CrO2F2 (space group C2/m, No. 12) | r²SCAN+rVV10 | electron occupation of the 3d subshell per chromium atom: 3.9 | centroid of the occupied Cr 3d PDOS (E_VBM = 0): -2.43 eV | electron occupation of the 2p subshell per oxygen atom: 4.1 | centroid of the occupied O 2p PDOS (E_VBM = 0): -4.71 eV | electron occupation of the 2p subshell per fluorine atom: 5.6 | centroid of the occupied F 2p PDOS (E_VBM = 0): -4.89 eV
Al3Rh4Ni (space group P4/mmm, No. 123) | r²SCAN | electron occupation of the 3d subshell per nickel atom: 8.6 | centre of gravity of the occupied Ni 3d states with respect to the Fermi energy: -2.46 eV | electron occupation of the 4d subshell per rhodium atom: 8.5 | centre of gravity of the occupied Rh 4d states with respect to the Fermi energy: -3.05 eV | electron occupation of the 3p subshell per aluminum atom: 2.1 | centre of gravity of the occupied Al 3p states with respect to the Fermi energy: -4.33 eV
Ba8As3P2 (space group P2/m, No. 10) | r²SCAN+rVV10 | electron occupation of the 3p subshell per phosphorus atom: 4.9 | centroid of the occupied P 3p PDOS (E_VBM = 0): -1.40 eV
Ag2CeLaSb4 (space group P4mm, No. 99) | r²SCAN+rVV10 | electron occupation of the 5p subshell per antimony atom: 3.5 | centre of gravity of the occupied Sb 5p states with respect to the Fermi energy: -2.49 eV
Ca5Si2P (space group I4/mcm, No. 140) | r²SCAN | electron occupation of the 3p subshell per silicon atom: 4.1 | centroid of the occupied Si 3p PDOS (E_VBM = 0): -1.81 eV | electron occupation of the 3p subshell per phosphorus atom: 4.9 | centroid of the occupied P 3p PDOS (E_VBM = 0): -2.47 eV
Sr4AsSe2 (space group Cmcm, No. 63) | r²SCAN+rVV10 | electron occupation of the 4s subshell per arsenic atom: 1.8 | centroid of the occupied As 4s PDOS (E_VBM = 0): -10.00 eV | electron occupation of the 4p subshell per arsenic atom: 4.9 | centroid of the occupied As 4p PDOS (E_VBM = 0): -1.92 eV | electron occupation of the 4p subshell per selenium atom: 5.4 | centroid of the occupied Se 4p PDOS (E_VBM = 0): -3.69 eV
Co4LaB (space group P6/mmm, No. 191) | r²SCAN | electron occupation of the 5d subshell per lanthanum atom: 2.5 | centre of gravity of the occupied La 5d states with respect to the Fermi energy: -2.97 eV | electron occupation of the 4f subshell per lanthanum atom: 0.3 | centre of gravity of the occupied La 4f states with respect to the Fermi energy: -1.90 eV | electron occupation of the 3d subshell per cobalt atom: 7.8 | centre of gravity of the occupied Co 3d states with respect to the Fermi energy: -2.30 eV
U2BiO2 (space group I4/mmm, No. 139) | r²SCAN | electron occupation of the 6s subshell per bismuth atom: 1.6 | centre of gravity of the occupied Bi 6s states with respect to the Fermi energy: -10.79 eV | electron occupation of the 6p subshell per bismuth atom: 3.5 | centre of gravity of the occupied Bi 6p states with respect to the Fermi energy: -2.25 eV | electron occupation of the 6d subshell per uranium atom: 1.7 | centre of gravity of the occupied U 6d states with respect to the Fermi energy: -4.64 eV
Ba6AuP2I3 (space group C2/m) | r²SCAN+rVV10 | electron occupation of the 5p subshell per barium atom: 6.0 | centre of gravity of the occupied Ba 5p states with respect to the Fermi energy: -14.40 eV | electron occupation of the 5d subshell per gold atom: 9.8 | centre of gravity of the occupied Au 5d states with respect to the Fermi energy: -4.76 eV | electron occupation of the 3p subshell per phosphorus atom: 5.0 | centre of gravity of the occupied P 3p states with respect to the Fermi energy: -1.96 eV
Sn6V6Ti (space group P6/mmm, No. 191) | r²SCAN | electron occupation of the 5p subshell per tin atom: 2.9 | centre of gravity of the occupied Sn 5p states with respect to the Fermi energy: -3.22 eV
NpCuSrS3 (space group Cmcm, No. 63) | r²SCAN | electron occupation of the 3d subshell per copper atom: 9.7 | centroid of the occupied Cu 3d PDOS (E_VBM = 0): -2.92 eV | electron occupation of the 6d subshell per neptunium atom: 2.1 | electron occupation of the 5f subshell per neptunium atom: 4.2 | centroid of the occupied Np 5f PDOS (E_VBM = 0): -0.69 eV | electron occupation of the 3p subshell per sulfur atom: 4.9
In2Mn3O8 (space group P-1, No. 2) | r²SCAN+U | electron occupation of the 2p subshell per oxygen atom: 5.0 | centre of gravity of the occupied O 2p states with respect to the Fermi energy: -4.41 eV
GaZnMn2 (space group Pmmn, No. 59) | r²SCAN | electron occupation of the 3d subshell per manganese atom: 5.7 | centre of gravity of the occupied Mn 3d states with respect to the Fermi energy: -2.92 eV | electron occupation of the 3d subshell per zinc atom: 9.9 | centre of gravity of the occupied Zn 3d states with respect to the Fermi energy: -7.68 eV | electron occupation of the 4s subshell per gallium atom: 1.4 | centre of gravity of the occupied Ga 4s states with respect to the Fermi energy: -7.23 eV
SnRu3Ta2 (space group Pmmm, No. 47) | r²SCAN | electron occupation of the 5p subshell per tin atom: 2.6 | centre of gravity of the occupied Sn 5p states with respect to the Fermi energy: -4.80 eV
PuCu2LaO2Se2 (space group P4mm, No. 99) | r²SCAN | electron occupation of the 6d subshell per plutonium atom: 1.3 | centroid of the occupied Pu 6d PDOS (E_VBM = 0): -4.88 eV | electron occupation of the 5f subshell per plutonium atom: 5.3 | centroid of the occupied Pu 5f PDOS (E_VBM = 0): -1.05 eV | electron occupation of the 2p subshell per oxygen atom: 4.7 | centroid of the occupied O 2p PDOS (E_VBM = 0): -4.66 eV
Rb8I3Br4 (space group C2/m, No. 12) | r²SCAN+rVV10 | electron occupation of the 4p subshell per rubidium atom: 6.0 | centroid of the occupied Rb 4p PDOS (E_VBM = 0): -13.15 eV | electron occupation of the 5p subshell per iodine atom: 5.7 | centroid of the occupied I 5p PDOS (E_VBM = 0): -4.33 eV | electron occupation of the 4p subshell per bromine atom: 5.8 | centroid of the occupied Br 4p PDOS (E_VBM = 0): -4.62 eV
BaLa2Ru (space group R3m) | r²SCAN | electron occupation of the 5p subshell per barium atom: 6.0 | centre of gravity of the occupied Ba 5p states with respect to the Fermi energy: -14.52 eV | electron occupation of the 5d subshell per lanthanum atom: 2.1 | centre of gravity of the occupied La 5d states with respect to the Fermi energy: -1.51 eV | electron occupation of the 4f subshell per lanthanum atom: 0.2 | centre of gravity of the occupied La 4f states with respect to the Fermi energy: -1.50 eV
SbTe3O8 (space group Ia-3, No. 206) | r²SCAN | electron occupation of the 5p subshell per tellurium atom: 1.9 | centroid of the occupied Te 5p PDOS (E_VBM = 0): -6.42 eV | electron occupation of the 2p subshell per oxygen atom: 4.8 | centroid of the occupied O 2p PDOS (E_VBM = 0): -4.95 eV
PtBa4 (space group Cmce, No. 64) | r²SCAN+rVV10 | electron occupation of the 5p subshell per barium atom: 6.0 | centre of gravity of the occupied Ba 5p states with respect to the Fermi energy: -14.49 eV | electron occupation of the 5d subshell per platinum atom: 9.5 | centre of gravity of the occupied Pt 5d states with respect to the Fermi energy: -3.21 eV
PuPaBr6 (space group C2/m, No. 12) | r²SCAN+rVV10 | electron occupation of the 4p subshell per bromine atom: 5.2 | centre of gravity of the occupied Br 4p states with respect to the Fermi energy: -4.49 eV
Ga3Rh4Co (space group Pmmm, No. 47) | r²SCAN | electron occupation of the 3d subshell per cobalt atom: 7.6 | centre of gravity of the occupied Co 3d states with respect to the Fermi energy: -2.36 eV | electron occupation of the 4d subshell per rhodium atom: 8.4 | centre of gravity of the occupied Rh 4d states with respect to the Fermi energy: -2.82 eV | electron occupation of the 4s subshell per gallium atom: 1.0 | centre of gravity of the occupied Ga 4s states with respect to the Fermi energy: -7.82 eV
Ba5Si2Sb (space group I4/mcm, No. 140) | r²SCAN | electron occupation of the 5p subshell per barium atom: 6.0 | centre of gravity of the occupied Ba 5p states with respect to the Fermi energy: -14.36 eV | electron occupation of the 3p subshell per silicon atom: 4.0 | centre of gravity of the occupied Si 3p states with respect to the Fermi energy: -1.53 eV | electron occupation of the 5s subshell per antimony atom: 1.8 | centre of gravity of the occupied Sb 5s states with respect to the Fermi energy: -8.91 eV
La5V3O7S6 (space group Pmmn) | r²SCAN | electron occupation of the 5d subshell per lanthanum atom: 1.2 | centre of gravity of the occupied La 5d states with respect to the Fermi energy: -4.33 eV | electron occupation of the 4f subshell per lanthanum atom: 0.2 | centre of gravity of the occupied La 4f states with respect to the Fermi energy: -3.38 eV | electron occupation of the 3d subshell per vanadium atom: 3.2 | centre of gravity of the occupied V 3d states with respect to the Fermi energy: -3.34 eV
Ra2YbB2O6 (space group C2/m, No. 12) | r²SCAN | electron occupation of the 4f subshell per ytterbium atom: 13.9
RuRh2CaO6 (space group R3, No. 146) | r²SCAN | electron occupation of the 4d subshell per rhodium atom: 7.3 | centroid of the occupied Rh 4d PDOS (E_VBM = 0): -2.94 eV | electron occupation of the 4d subshell per ruthenium atom: 5.9 | centroid of the occupied Ru 4d PDOS (E_VBM = 0): -3.75 eV | electron occupation of the 2p subshell per oxygen atom: 4.9 | centroid of the occupied O 2p PDOS (E_VBM = 0): -4.82 eV
Ag2La5Sb (space group I4/mcm, No. 140) | r²SCAN | electron occupation of the 5s subshell per antimony atom: 1.5 | centre of gravity of the occupied Sb 5s states with respect to the Fermi energy: -9.44 eV | electron occupation of the 5p subshell per antimony atom: 3.7 | centre of gravity of the occupied Sb 5p states with respect to the Fermi energy: -2.75 eV
NiFeCr2 (space group Cmm2, No. 35) | r²SCAN | electron occupation of the 3d subshell per chromium atom: 5.1 | centre of gravity of the occupied Cr 3d states with respect to the Fermi energy: -2.42 eV | electron occupation of the 3d subshell per iron atom: 6.7 | centre of gravity of the occupied Fe 3d states with respect to the Fermi energy: -2.89 eV | electron occupation of the 3d subshell per nickel atom: 8.8 | centre of gravity of the occupied Ni 3d states with respect to the Fermi energy: -2.17 eV
CoCuLa2O6 (space group P21/c, No. 14) | r²SCAN+U | electron occupation of the 3d subshell per cobalt atom: 6.8 | centroid of the occupied Co 3d PDOS (E_VBM = 0): -4.96 eV | electron occupation of the 2p subshell per oxygen atom: 4.9 | centroid of the occupied O 2p PDOS (E_VBM = 0): -2.66 eV
Sr6AsP2 (space group Pnnm, No. 58) | r²SCAN+rVV10 | electron occupation of the 4s subshell per arsenic atom: 1.8 | centroid of the occupied As 4s PDOS (E_VBM = 0): -10.31 eV | electron occupation of the 4p subshell per arsenic atom: 5.0 | centroid of the occupied As 4p PDOS (E_VBM = 0): -2.19 eV | electron occupation of the 3p subshell per phosphorus atom: 5.0 | centroid of the occupied P 3p PDOS (E_VBM = 0): -2.26 eV
BiBa2F8 (space group Imm2, No. 44) | r²SCAN | electron occupation of the 5p subshell per barium atom: 5.9 | centroid of the occupied Ba 5p PDOS (E_VBM = 0): -9.54 eV | electron occupation of the 6s subshell per bismuth atom: 1.5 | centroid of the occupied Bi 6s PDOS (E_VBM = 0): -7.90 eV | electron occupation of the 6p subshell per bismuth atom: 0.9 | centroid of the occupied Bi 6p PDOS (E_VBM = 0): -4.62 eV
NiPt3 (space group Pmm2) | r²SCAN | electron occupation of the 3d subshell per nickel atom: 8.7 | centre of gravity of the occupied Ni 3d states with respect to the Fermi energy: -2.13 eV | electron occupation of the 5d subshell per platinum atom: 9.0 | centre of gravity of the occupied Pt 5d states with respect to the Fermi energy: -3.50 eV